Simulation summary

Crystal & Space group & Case & Theory & Result \\
\hline
Pd$_2$AgGa & - & thin (110)-oriented layer, thickness ≈ 8 Å & HSE & density of states within about 0.2 eV of the Fermi energy 0.217 states/eV per atom \\
K2RuCl4Br2 & I4/mmm & (101) surface, 11.4 Å film & HSE & valence band maximum below the vacuum level 6.77 eV \\